DFT results

CaSnSi4O10 in P4/ncc was studied in DFT-r2SCAN, where its Bader volume averaged over Ca sites equals 12.8 Å^3, its Bader volume averaged over Sn sites equals 20.8 Å^3, its Bader volume averaged over Si sites equals 2.7 Å^3 and its Bader volume averaged over O sites equals 17.1 Å^3.
Within DFT-r2SCAN, 1:2 ordered perovskite Ca3MgNb2O9 is found to have a Bader volume averaged over Ca sites of 11.5 Å^3, a Bader volume averaged over Mg sites of 4.6 Å^3, a Bader volume averaged over Nb sites of 8.8 Å^3 and a Bader volume averaged over O sites of 13.6 Å^3.
Within DFT-r2SCAN, TiCrMn in Imma, #74 is found to have a Bader volume averaged over Ti sites of 10.6 Å^3, a Bader volume averaged over Cr sites of 14.2 Å^3 and a Bader volume averaged over Mn sites of 15.2 Å^3.
Rb4Sr3UO8 in R-3m, #166 was studied in DFT-r2SCAN, where its Bader volume averaged over Rb sites equals 25.2 Å^3, its Bader volume averaged over Sr sites equals 17.5 Å^3, its Bader volume averaged over U sites equals 14.6 Å^3 and its Bader volume averaged over O sites equals 17.0 Å^3.
MgAu2Zn in P63/mmc was studied in DFT-r2SCAN, where its Bader volume averaged over Mg sites equals 6.2 Å^3, its Bader volume averaged over Au sites equals 25.5 Å^3 and its Bader volume averaged over Zn sites equals 14.1 Å^3.
Within DFT-r2SCAN, Y2IrSe in R-3m, #166 is found to have a Bader volume averaged over Y sites of 15.4 Å^3, a Bader volume averaged over Ir sites of 32.9 Å^3 and a Bader volume averaged over Se sites of 32.6 Å^3.
Y6Ge2Te3S in C2/m, #12 was studied in r2SCAN+rVV10, where its Bader volume averaged over Y sites equals 16.5 Å^3, its Bader volume averaged over Ge sites equals 34.9 Å^3, its Bader volume averaged over Te sites equals 39.9 Å^3 and its Bader volume averaged over S sites equals 29.5 Å^3.
YNi4In in Cmmm, #65 was studied in DFT-r2SCAN, where its Bader volume averaged over Y sites equals 15.1 Å^3, its Bader volume averaged over Ni sites equals 14.1 Å^3 and its Bader volume averaged over In sites equals 18.6 Å^3.
Within DFT-r2SCAN, YZr2Zn in P4mm, #99 is found to have a Bader volume averaged over Y sites of 19.4 Å^3, a Bader volume averaged over Zr sites of 24.1 Å^3 and a Bader volume averaged over Zn sites of 24.1 Å^3.
Within r2SCAN+rVV10, Rb3I2Br in P-3m1 is found to have a Bader volume averaged over Rb sites of 30.4 Å^3, a Bader volume averaged over I sites of 63.5 Å^3 and a Bader volume averaged over Br sites of 50.3 Å^3.
CsKPdBr4 in Pmmm, #47 was studied in r2SCAN+rVV10, where its Bader volume averaged over Cs sites equals 37.0 Å^3, its Bader volume averaged over K sites equals 21.7 Å^3, its Bader volume averaged over Pd sites equals 24.0 Å^3 and its Bader volume averaged over Br sites equals 38.1 Å^3.
Sm2Co5Ga2 in R-3m, #166 was studied in DFT-r2SCAN, where its Bader volume averaged over Sm sites equals 17.6 Å^3, its Bader volume averaged over Co sites equals 14.8 Å^3 and its Bader volume averaged over Ga sites equals 14.6 Å^3.
Within r2SCAN+U, MnSb3(PO4)4 in Pm, #6 is found to have a Bader volume averaged over Mn sites of 10.3 Å^3, a Bader volume averaged over Sb sites of 17.4 Å^3, a Bader volume averaged over P sites of 2.8 Å^3 and a Bader volume averaged over O sites of 15.3 Å^3.
Within DFT-r2SCAN, Ba2AuZnGe2 in P-6m2, #187 is found to have a Bader volume averaged over Ba sites of 28.4 Å^3, a Bader volume averaged over Au sites of 29.5 Å^3, a Bader volume averaged over Zn sites of 22.4 Å^3 and a Bader volume averaged over Ge sites of 29.9 Å^3.
Cs3RhF7 in P4/mbm was studied in DFT-r2SCAN, where its Bader volume averaged over Cs sites equals 34.7 Å^3, its Bader volume averaged over Rh sites equals 10.3 Å^3 and its Bader volume averaged over F sites equals 15.6 Å^3.
Within DFT-r2SCAN, LaMgSn in P6_3/mmc, #194 is found to have a Bader volume averaged over La sites of 26.8 Å^3, a Bader volume averaged over Mg sites of 11.8 Å^3 and a Bader volume averaged over Sn sites of 47.7 Å^3.